DFT results

According to r2SCAN, Cr1 F48 Ga8 Ta7 in P1, #1 (remark: the magnetic order is undecided) has a magnetization M of 0.08 μB per atom.
According to r2SCAN+rVV10, ZrSn2Se4 in Pbam has a K$_0$ of 21 GPa.
At the r2SCAN level, Cu3 S1 Se3 Ta1 in R3m, #160 shows an atomic volume of 22.2 Å³/atom.
At the r2SCAN+U level, Ca2FeSbO6 in P21/c shows a magnetization M of 0.00 μB per atom.
According to r2SCAN+rVV10, Fe2 Si1 Ti1 in Fm-3m, #225 has an atomic volume of 11.2 Å³/atom.
At the HSE06 level, B2 Gd1 H1 O5 in P2$_1$/c, #14 shows a calculated bandgap energy of 6.83 eV.
According to r2SCAN+rVV10, La3 Pt4 Zn4 in Immm, #71 has a magnetization M of 0.00 μB per atom.
According to r2SCAN, the (150) surface of Ni7Ge4 in Cmcm (no spin) has a specific surface energy of 1.46 J/m².